Formula; Space group; Case; Functional; Remark; Result
zirconium carbide; #225; point defect Ti_Zr, Δμi ≤ 0 and vacancy E_f ≥ 0 as the only bounds on the rich limits, no limits from other compounds; RPBE on r2SCAN geometries; not checked against measurements; "solution energy (Zr-rich, Ti from bulk Ti) -0.38 eV; solution energy (C-rich, Ti from bulk Ti) -1.26 eV"
titanium carbide; #225; point defect Be_Ti; RPBE on r2SCAN geometries; not checked against measurements; solution energy (against bulk Be and bulk Ti) 4.63 eV
an extra Re atom in amorphous Ta50Si20N30; -; relaxed from the largest voids, mean over sites; r²SCAN; "not checked against measurements; a learned potential made the glass; an estimate, as the glass settled further at some sites"; solution energy (against bulk Re) 0.80 eV
RuTi; Pm-3m; Nb on Ti's site, rich limits set by the pure elements or spontaneous vacancies, ignoring other compounds; PBEsol on r2SCAN geometries; not checked against measurements; "solution energy (Ru-rich, Nb from bulk Nb) -0.52 eV; solution energy (Ti-rich, Nb from bulk Nb) 0.99 eV"
interstitially incorporated Mg in amorphous La2Si2O7; -; charge state 0, averaged over the lowest-energy site in each cell; HSE06 on r2SCAN geometries; "not checked against measurements; a learned potential made the glass; the glass settled further in some cells"; solution energy (against a free Mg atom) -1.81 eV
interstitially incorporated Nb in amorphous ZrB2; -; starting positions at the largest voids, after relaxation, mean over sites; RPBE on r2SCAN geometries; "not checked against measurements; a learned potential made the glass"; solution energy (against bulk Nb) 0.23 eV
WSi2; I4/mmm; K on W's site; r²SCAN; "not checked against measurements; may not be converged with the cell's size"; solution energy (against bulk K and bulk W) 8.39 eV
TiSi2; Cmcm; Ru on Ti's site, rich limits set by the pure elements or spontaneous vacancies, ignoring other compounds; r²SCAN; not checked against measurements; "solution energy (Ti-rich, Ru from bulk Ru) 1.76 eV; solution energy (Si-rich, Ru from bulk Ru) 0.35 eV"